Compound  System  Functional  Remark  Result
clean (001)-oriented C54 TiSi₂ surface  surface Ti atom (bonded to H and 8 Si; level with the adsorbate-free surface's top heavy atom) beside intact adsorbed SiH(NMe2)3, coverage 0.64 per nm²  RPBE ΔSCF on r2SCAN+rVV10 geometries  its lab check passed, but had no case like this; the thin slab distorts; the surface is metastable, as it has a lower form; its calibration, in a metal, may not carry over  binding energy of the Ti 2p3/2 photoemission line (zero at the Fermi level, calibrated using one measured line) 453.82 eV
dissociation step *Al(CH₃)Cl₂ → *AlCl₂ + *CH₃ on the (100) facet of Rh  -  optB88-vdW//rev-vdW-DF2  this method puts whole depositions too far uphill  ΔE_r (each adsorbed species calculated separately) -0.11 eV